First-principles data

When Al3Co [Immm] is calculated with PBEsol+DMFT, the largest persistent d-electron local moment in the paramagnet is 0.060 Bohr magnetons, the instantaneous d-shell moment (maximum over sites) is 1.300 Bohr magnetons and the quasiparticle mass enhancement 1/Z is 1.159.
We ran PBEsol+DMFT on RuAg6Pd2 [Immm] and found that its largest persistent d-electron local moment in the paramagnet is 1.526 Bohr magnetons, its instantaneous d-shell moment (maximum over sites) is 1.974 Bohr magnetons and its quasiparticle mass enhancement 1/Z is 2.581.
When GaIrRuCr [R3m] is calculated with PBEsol+DMFT, the largest persistent d-electron local moment in the paramagnet is 2.473 Bohr magnetons and the instantaneous d-shell moment (maximum over sites) is 2.892 Bohr magnetons.
We ran PBEsol+DMFT on Bi2FeF8 [C2/m] (+1.5% biaxial strain in (001), no Poisson relaxation) and found that its largest persistent d-electron local moment in the paramagnet is 3.923 Bohr magnetons and its instantaneous d-shell moment (maximum over sites) is 3.933 Bohr magnetons.
We ran PBEsol+DMFT on TlGaFe6 [P4/mmm] and found that its largest persistent d-electron local moment in the paramagnet is 2.066 Bohr magnetons and its instantaneous d-shell moment (maximum over sites) is 2.454 Bohr magnetons.
We ran PBEsol+DMFT on Co4WHf5 [P4/mmm] and found that its largest persistent d-electron local moment in the paramagnet is 0.537 Bohr magnetons, its instantaneous d-shell moment (maximum over sites) is 1.496 Bohr magnetons and its quasiparticle mass enhancement 1/Z is 1.636.
We ran PBEsol+DMFT on Zr6OsNi [I4/mmm] and found that its largest persistent d-electron local moment in the paramagnet is 0.158 Bohr magnetons, its instantaneous d-shell moment (maximum over sites) is 1.028 Bohr magnetons and its quasiparticle mass enhancement 1/Z is 1.065.
We ran PBEsol+DMFT on Ti2RuO6 [P312] (ε_biax = -1.5% in the (0001) plane) and found that its largest persistent d-electron local moment in the paramagnet is 1.529 Bohr magnetons and its instantaneous d-shell moment (maximum over sites) is 1.986 Bohr magnetons.
When Mo6Co7 [R-3m] is calculated with PBEsol+DMFT, the largest persistent d-electron local moment in the paramagnet is 0.540 Bohr magnetons, the instantaneous d-shell moment (maximum over sites) is 1.800 Bohr magnetons and the quasiparticle mass enhancement 1/Z is 1.437.
We ran PBEsol+DMFT on Cd12Mo [Im-3] and found that its largest persistent d-electron local moment in the paramagnet is 0.488 Bohr magnetons, its instantaneous d-shell moment (maximum over sites) is 1.927 Bohr magnetons and its quasiparticle mass enhancement 1/Z is 1.169.
We ran PBEsol+DMFT on PrTiGe [P4/nmm] and found that its largest persistent d-electron local moment in the paramagnet is 0.344 Bohr magnetons, its instantaneous d-shell moment (maximum over sites) is 1.651 Bohr magnetons and its quasiparticle mass enhancement 1/Z is 1.207.
We ran PBEsol+DMFT on Ni2PtCoW2 [P4mm] and found that its largest persistent d-electron local moment in the paramagnet is 0.542 Bohr magnetons, its instantaneous d-shell moment (maximum over sites) is 1.530 Bohr magnetons and its quasiparticle mass enhancement 1/Z is 1.500.
When lanthanum manganese oxide (LaMnO3) [P4/mbm] is calculated with PBEsol+DMFT, the largest persistent d-electron local moment in the paramagnet is 3.834 Bohr magnetons and the instantaneous d-shell moment (maximum over sites) is 3.972 Bohr magnetons.
When V2Ti2C3N [R-3m] is calculated with PBEsol+DMFT, the largest persistent d-electron local moment in the paramagnet is 0.140 Bohr magnetons, the instantaneous d-shell moment (maximum over sites) is 1.735 Bohr magnetons and the quasiparticle mass enhancement 1/Z is 1.180.
When In2CuMnS4 [Fmm2] is calculated with PBEsol+DMFT, the largest persistent d-electron local moment in the paramagnet is 3.959 Bohr magnetons and the instantaneous d-shell moment (maximum over sites) is 4.028 Bohr magnetons.
When CrLiK2H6 [P-3m1] is calculated with PBEsol+DMFT, the largest persistent d-electron local moment in the paramagnet is 3.283 Bohr magnetons and the instantaneous d-shell moment (maximum over sites) is 3.460 Bohr magnetons.